DFT results

amorphous oxide with a metal composition of In:Ga:Zn = 5:1:6, Zn atom (bonded to 5 O; 2.61 Å from the defect) at interstitial H (charge +1; as a hydroxyl; nearest metals Zn at 2.4 Å, Ga at 2.6 Å, Zn at 2.6 Å, Zn at 2.7 Å and In at 2.8 Å) by HSE06 on r²SCAN geometries (remark: such values missed their lab check; a learned potential made the glass; the sign means little, as η is near 1) → quadrupole coupling C_Q of ⁶⁷Zn -18.4 MHz
amorphous Ga-Zn oxide (Ga:Zn = 1:5), Zn atom (bonded to 4 O; 2.57 Å from the defect) at an O vacancy holding one H (charge -1; as H on metal; the missing O was bonded to 1 Ga and 3 Zn; nearest metals Ga at 1.6 Å, Zn at 1.7 Å, Zn at 2.1 Å, Zn at 2.2 Å and Zn at 3.0 Å) by HSE06 on r²SCAN geometries (remark: such values missed their lab check; a learned potential made the glass; it may ionize in a larger cell; metals trap two of the electrons, and in HSE06 such forms are almost never as stable as charge +1; the sign means little, as η is near 1) → quadrupole coupling C_Q of ⁶⁷Zn 18.3 MHz
amorphous In-Ga-Zn oxide (In:Ga:Zn = 5:1:3), Zn atom (bonded to 4 O; 2.71 Å from the defect) at an O vacancy with one H 3.0 Å away (charge -1; as H on metal; the missing O was bonded to 1 Ga and 2 Zn; the metals nearest to the vacant site are Ga at 1.6 Å, Zn at 1.7 Å, Zn at 2.0 Å, Zn at 3.0 Å and Zn at 3.2 Å) by r²SCAN (remark: such values missed their lab check; a learned potential made the glass; it may ionize in a larger cell; metals trap two of the electrons, and in HSE06 such forms are almost never as stable as charge +1) → quadrupole coupling C_Q of ⁶⁷Zn 24.6 MHz, field-gradient asymmetry η 0.85
amorphous oxide with a metal composition of In:Ga:Zn = 3:2:1, Zn atom (bonded to 4 O and 1 H; to 4 O without the defect; 2.00 Å from the defect) at interstitial H (charge -1; as H on metal; nearest metals In at 1.8 Å, Ga at 2.0 Å, Zn at 2.0 Å, Ga at 2.8 Å and Ga at 3.1 Å) by HSE06 on r²SCAN geometries (remark: such values missed their lab check; a learned potential made the glass; usually not the lowest form at this charge) → quadrupole coupling C_Q of ⁶⁷Zn -13.6 MHz